SnCdGeO₅ [C2/c, no. 15] | DFT (LDA) (remark: doubtful: it includes the strain energy of another functional's geometry) | E_form: -1.84 eV/atom